compound & symmetry & system & method & remark & result \\
\hline
PdAgCu2 & P4/mmm, No. 123 & - & DFT (PBEsol) & - & density of states within about 0.2 eV of the Fermi level 0.289 states/eV per atom; mean Fermi velocity 8.255 10⁵ m/s \\
MnFeNi & I4mm, No. 107 & (001) biaxial strain, ε = +0.75% & DFT (PBEsol) & doubtful & density of states within about 0.2 eV of the Fermi level 1.398 states/eV per atom; spin polarisation near the Fermi level 4.25 %; largest spin moment on one atom 0.322 μB; energy relative to the unstrained cell 26.79 meV/atom \\